CsAgTe2 (C2/m) by r²SCAN+rVV10 => average volume of cesium atoms by Bader partitioning 38.1 Å³, average volume of silver atoms by Bader partitioning 23.1 Å³, average volume of tellurium atoms by Bader partitioning 42.3 Å³
BeGaAlSe4 (I-4) by r2SCAN => average volume of beryllium atoms by Bader partitioning 2.4 Å³, average volume of gallium atoms by Bader partitioning 14.4 Å³, average volume of aluminum atoms by Bader partitioning 6.3 Å³, average volume of selenium atoms by Bader partitioning 33.6 Å³
Ni3CrSe4 (P-43m) by r2SCAN => average volume of nickel atoms by Bader partitioning 13.5 Å³, average volume of chromium atoms by Bader partitioning 10.4 Å³, average volume of selenium atoms by Bader partitioning 26.4 Å³
LiLuSe2 (R-3m) by r2SCAN => average volume of lithium atoms by Bader partitioning 4.0 Å³, average volume of lutetium atoms by Bader partitioning 14.3 Å³, average volume of selenium atoms by Bader partitioning 35.2 Å³
Y2CuN (Cmcm) by r2SCAN => average volume of yttrium atoms by Bader partitioning 15.7 Å³, average volume of copper atoms by Bader partitioning 23.9 Å³, average volume of nitrogen atoms by Bader partitioning 16.4 Å³
Ba3NiC4 (C2/m) by r2SCAN => average volume of barium atoms by Bader partitioning 27.4 Å³, average volume of nickel atoms by Bader partitioning 19.5 Å³, average volume of carbon atoms by Bader partitioning 16.8 Å³
Rb2PbZnI6 (R3) by r²SCAN+rVV10 => average volume of rubidium atoms by Bader partitioning 31.5 Å³, average volume of lead atoms by Bader partitioning 27.9 Å³, average volume of zinc atoms by Bader partitioning 17.4 Å³, average volume of iodine atoms by Bader partitioning 55.1 Å³
In2UCl4F2 (C2/m) by r²SCAN+rVV10 => average volume of indium atoms by Bader partitioning 29.2 Å³, average volume of uranium atoms by Bader partitioning 18.4 Å³, average volume of chlorine atoms by Bader partitioning 29.7 Å³, average volume of fluorine atoms by Bader partitioning 15.8 Å³